Calculated properties

* dissociation of adsorbed SiClF$_3$ into adsorbed SiF$_3$ and Cl on the Co/Si-terminated CoSi$_2$(110) surface: rev-vdW-DF2 transition-state Si–Cl bond length for the bond being broken 2.21 angstrom, ν‡ (magnitude of the imaginary frequency, fixed slab) 65 cm-1, transition-state net Bader charge of the adsorbate -0.32 e, ZPE difference between transition state and initial state -0.03 eV